Ti3Fe7O15 (space group No. 9) | r2SCAN+U | electron effective mass m* 13.00 m_e
C28H16Cu2F8N2O10 (space group No. 2) | r2SCAN+rVV10 | V/N 9.9 Å³/atom
C14H22N2NiO4S4 (space group No. 2) | r2SCAN+rVV10 | electron effective mass m* 3.90 m_e
Sn2Co2Y2C (space group No. 12) | DFT (r2SCAN) | bulk elastic modulus 105 GPa